Simulation summary

r²SCAN predicts that intermetallic Sc₄MgZn₅ (No. 123) has a mean Bader charge (Sc) of 1.44 e, a mean Bader charge (Mg) of 1.53 e and a mean Bader charge (Zn) of -1.46 e.
r²SCAN gives NiAgZn2 (P4/mmm) a mean Bader charge (Ni) of -0.28 e, a mean Bader charge (Ag) of -0.21 e and a mean Bader charge (Zn) of 0.24 e.
r²SCAN gives intermetallic MnCu₆Ga₂ (No. 12) a mean Bader charge (Mn) of 0.67 e, a mean Bader charge (Cu) of -0.17 e and a mean Bader charge (Ga) of 0.18 e.
r²SCAN predicts that intermetallic Sc₂TiCu (No. 123) has a mean Bader charge (Sc) of 1.23 e, a mean Bader charge (Ti) of -0.84 e and a mean Bader charge (Cu) of -1.62 e.
r²SCAN predicts that Bi4MgO8 (P1) has a mean Bader charge (Bi) of 2.08 e, a mean Bader charge (Mg) of 1.75 e and a mean Bader charge (O) of -1.26 e.
r²SCAN predicts that Al2IrO6 (P42/mnm) has a mean Bader charge (Al) of 2.59 e, a mean Bader charge (Ir) of 2.26 e and a mean Bader charge (O) of -1.24 e.
r²SCAN predicts that intermetallic Mg₂RhSn (No. 194) has a mean Bader charge (Mg) of 1.52 e, a mean Bader charge (Rh) of -2.60 e and a mean Bader charge (Sn) of -0.44 e.
r2SCAN+rVV10 predicts that C₁₆H₈F₃NS₃ (No. 2) has a mean Bader charge (C) of 0.14 e, a mean Bader charge (H) of 0.07 e, a mean Bader charge (N) of -1.25 e, a mean Bader charge (S) of 0.15 e and a mean Bader charge (F) of -0.68 e.
r²SCAN gives Ag₂SiS₃ (No. 14) a mean Bader charge (Ag) of 0.45 e, a mean Bader charge (Si) of 2.67 e and a mean Bader charge (S) of -1.19 e.
r²SCAN gives Ti₆GeN (No. 166) a mean Bader charge (Ti) of 0.64 e, a mean Bader charge (Ge) of -1.77 e and a mean Bader charge (N) of -2.08 e.
r2SCAN+rVV10 predicts that Sr2Ni2Cu (R-3m) has a mean Bader charge (Sr) of 0.84 e, a mean Bader charge (Ni) of -0.62 e and a mean Bader charge (Cu) of -0.44 e.
r²SCAN predicts that palladium gold germanide (PdAuGe₂) (No. 164) has a mean Bader charge (Pd) of -0.35 e, a mean Bader charge (Au) of -0.52 e and a mean Bader charge (Ge) of 0.43 e.
r²SCAN gives KSrIrH6 (F-43m) a mean Bader charge (K) of 0.79 e, a mean Bader charge (Sr) of 1.58 e, a mean Bader charge (Ir) of 0.03 e and a mean Bader charge (H) of -0.40 e.
r²SCAN predicts that copper telluride (Cu₇Te₄) (No. 164) has a mean Bader charge (Cu) of 0.17 e and a mean Bader charge (Te) of -0.30 e.
r²SCAN predicts that lanthanum gold silicide (La₂Au₅Si₃) (No. 72) has a mean Bader charge (La) of 1.68 e, a mean Bader charge (Au) of -0.95 e and a mean Bader charge (Si) of 0.46 e.
r2SCAN+U predicts that strontium cobalt fluoride (SrCoF₆) (No. 12) has a mean Bader charge (Sr) of 1.78 e, a mean Bader charge (Co) of 2.01 e and a mean Bader charge (F) of -0.63 e.